{"formula": "tetragonal Zr₃Ag", "sg": "No. 139", "case": "lattice parameters set to MgZr₃ values", "xc": "r²SCAN", "basal-plane ρλ [10⁻¹⁶ Ω m²]": 12.20, "ρ_0λ along c [10⁻¹⁶ Ω m²]": 14.85}
{"formula": "tetragonal Ga₂PdV", "sg": "No. 123", "case": "lattice parameters set to VNiGa₂ values", "xc": "r²SCAN", "basal-plane ρλ [10⁻¹⁶ Ω m²]": 13.06, "ρ_0λ along c [10⁻¹⁶ Ω m²]": 8.557}
{"formula": "tetragonal Y₂Ag", "sg": "No. 123", "xc": "PBEsol", "basal-plane ρλ [10⁻¹⁶ Ω m²]": 11.49, "ρ_0λ along c [10⁻¹⁶ Ω m²]": 40.38, "Voigt-Reuss-Hill Poisson ratio ν_VRH": 0.282, "polycrystalline longitudinal elastic wave velocity v_l [km s⁻¹]": 3.974, "S-wave velocity of the polycrystalline material [km s⁻¹]": 2.189, "θ_D^el [K]": 245.9}
{"formula": "Ba", "sg": "Im-3m", "case": "+1.5% biaxial strain in the (001) plane", "xc": "r²SCAN", "basal-plane ρλ [10⁻¹⁶ Ω m²]": 25.90, "ρ_0λ along c [10⁻¹⁶ Ω m²]": 27.40, "E_strain [meV per atom]": 1.175, "mean biaxial stress (tension positive) [GPa]": 0.191}
{"formula": "hexagonal Cu₂W", "sg": "No. 191", "xc": "r²SCAN", "basal-plane ρλ [10⁻¹⁶ Ω m²]": 14.05, "ρ_0λ along c [10⁻¹⁶ Ω m²]": 6.954}
{"formula": "hexagonal Cu₂Sr", "sg": "No. 191", "case": "lattice parameters set to SrZn₂ values", "xc": "PBEsol", "basal-plane ρλ [10⁻¹⁶ Ω m²]": 13.48, "ρ_0λ along c [10⁻¹⁶ Ω m²]": 21.83}
{"formula": "hexagonal Zn₂Pt₃Sr", "sg": "No. 191", "xc": "PBEsol", "basal-plane ρλ [10⁻¹⁶ Ω m²]": 20.69, "ρ_0λ along c [10⁻¹⁶ Ω m²]": 7.761, "Voigt-Reuss-Hill Poisson ratio ν_VRH": 0.295, "polycrystalline longitudinal elastic wave velocity v_l [km s⁻¹]": 4.280, "S-wave velocity of the polycrystalline material [km s⁻¹]": 2.309, "θ_D^el [K]": 294.1}
{"formula": "rhombohedral GaAuCaSr", "sg": "No. 160", "case": "lattice parameters set to SrCaRhGa values", "xc": "PBEsol", "basal-plane ρλ [10⁻¹⁶ Ω m²]": 14.74, "ρ_0λ along c [10⁻¹⁶ Ω m²]": 17.77}
{"formula": "tetragonal SnInZr₂", "sg": "No. 123", "xc": "PBEsol", "basal-plane ρλ [10⁻¹⁶ Ω m²]": 10.90, "ρ_0λ along c [10⁻¹⁶ Ω m²]": 18.70, "Voigt-Reuss-Hill Poisson ratio ν_VRH": 0.360, "polycrystalline longitudinal elastic wave velocity v_l [km s⁻¹]": 4.300, "S-wave velocity of the polycrystalline material [km s⁻¹]": 2.011, "θ_D^el [K]": 242.8}
{"formula": "tetragonal In₂ZnMg₃", "sg": "No. 123", "xc": "PBEsol", "basal-plane ρλ [10⁻¹⁶ Ω m²]": 7.646, "ρ_0λ along c [10⁻¹⁶ Ω m²]": 8.057, "Voigt-Reuss-Hill Poisson ratio ν_VRH": 0.327, "polycrystalline longitudinal elastic wave velocity v_l [km s⁻¹]": 3.851, "S-wave velocity of the polycrystalline material [km s⁻¹]": 1.954, "θ_D^el [K]": 237.1}
{"formula": "ScRh2Pt", "sg": "P4/mmm", "xc": "r²SCAN", "basal-plane ρλ [10⁻¹⁶ Ω m²]": 7.512, "ρ_0λ along c [10⁻¹⁶ Ω m²]": 7.201}
{"formula": "hexagonal InTaSe₂", "sg": "No. 187", "xc": "r²SCAN", "basal-plane ρλ [10⁻¹⁶ Ω m²]": 19.84, "ρ_0λ along c [10⁻¹⁶ Ω m²]": 35.34}